formula; functional; size of the barrier's strain [%]
layer of SiGe on Ge7Sn strained by −2%, with silicon–silicon pairs; DFT-PBEsol; 2.03
InP grown cation-first on In2PAs that is strained by +0%; DFT-PBEsol; 1.78
AlGaAs2 grown cation-first on SiGe3 that is strained by −1.2%; DFT-PBEsol; 2.12
GaSb on AlGa3Sb4 at +0.9% strain, cation first; DFT-PBEsol; 1.09
InAs grown cation-first on AlInSb2 that is strained by −1%; DFT-PBEsol; 3.09
Ga3InAs4 grown cation-first on GaAs that is strained by −0.4%; DFT-PBEsol; 2.24
MgZn3Se4 grown cation-first on Ga3InAs4 that is strained by +0.32%; DFT-PBEsol; 1.33
AlGaAs2 grown cation-first on GaAs that is strained by −1.2%; DFT-PBEsol; 1.33
AlInAs2 grown cation-first on Al3GaAs2Sb2 that is strained by −2%; DFT-PBEsol; 1.54
AlInAs2 grown cation-first on AlIn3As4 that is strained by +0.25%; DFT-PBEsol; 2.01
AlGaP2 on GaInAs2 at −1% strain, cation first; DFT-PBEsol; 6.61
AlGaIn2As4 on AlGa3As2Sb2 at +0.25% strain, cation first; DFT-PBEsol; 0.529
Al2Ga2PAs3 grown cation-first on GaAs that is strained by +0%; DFT-PBEsol; 0.817
GaInP2 on Ga4PAs3 at +2.25% strain, cation first; DFT-PBEsol; 1.28
Al3GaAs4 grown cation-first on GaAs that is strained by +1%; DFT-PBEsol; 0.800
AlIn3PAs3 grown cation-first on AlGaAsSb that is strained by +0.95%; DFT-PBEsol; 0.427
layer of AlIn3As4 on +0%-strained AlGa3Sb4, starting with the anion plane; DFT-PBEsol; 2.33
MgZnSeTe grown cation-first on Ga2In2PAs3 that is strained by +0%; DFT-PBEsol; 3.31
cation-first InP on +1.8% strained Ge with Sn–Al pairs; DFT-PBEsol; 1.72
GaInAsSb grown cation-first on Ge7Sn that is strained by +1%; DFT-PBEsol; 4.16
SiGe-on-Si2Ge5Sn heterojunction at a strain of −1.6%; DFT-PBEsol; 1.38